Computed values

Within DFT-PBE, La2Ru3Fe3Si4 (space group P2/m) (-0.5% uniaxial strain along [010]) is found to have an average DOS within approximately ±0.4 eV of the Fermi level of 0.846 states/eV per atom, a spin polarization near the Fermi level of -44.14 %, a largest atomic spin magnetic moment of 1.547 μ_B and a uniaxial stress (tension positive) of -0.648 GPa.
orthorhombic TiNbO4 (space group No. 29) was studied in DFT-PBE (remark: doubtful), where its average DOS within approximately ±0.4 eV of the Fermi level equals 0.524 states/eV per atom and its spin polarization near the Fermi level equals 42.80 %.
monoclinic SnGe10Si (space group No. 6) (+2.25% shear strain between [001] and [010]) was studied in DFT (LDA), where its average DOS within approximately ±0.4 eV of the Fermi level equals 0.059 states/eV per atom, its E(ε) − E(0) equals 1.539 meV/atom and its shear stress σ_s equals 0.959 GPa.
Within DFT-PBE, trigonal ZrTa3Nb4N8 (space group No. 156) (+0.75% biaxial strain in the (0001) plane) is found to have an average DOS within approximately ±0.4 eV of the Fermi level of 0.247 states/eV per atom, an E(ε) − E(0) of 2.508 meV/atom and an avg. in-plane stress (+ = tension) of 5.121 GPa.
orthorhombic NbWV2Se8 (space group No. 44) was studied in DFT (r2SCAN), where its average DOS within approximately ±0.4 eV of the Fermi level equals 0.607 states/eV per atom.
Cu3Ti4O12 (space group Im-3) (on the lattice of Cu3Sn4O12) was studied in DFT (r2SCAN), where its average DOS within approximately ±0.4 eV of the Fermi level equals 0.331 states/eV per atom.
Within DFT-PBEsol, Ta2Al3C4 (space group P63/mmc) is found to have an average DOS within approximately ±0.4 eV of the Fermi level of 0.135 states/eV per atom, a polycrystalline shear modulus in the Voigt-Reuss-Hill approximation of 155.0 GPa, a polycrystalline Young's modulus (Hill) of 378.2 GPa, an elastic stiffness coefficient c11 of 446.5 GPa, an elastic stiffness coefficient c12 of 154.1 GPa and an elastic stiffness coefficient c13 of 122.9 GPa.
Within DFT-PBE, orthorhombic HfZr2NbO8 (space group No. 25) (+0.8% uniaxial strain along [001]) (remark: doubtful) is found to have an average DOS within approximately ±0.4 eV of the Fermi level of 0.261 states/eV per atom.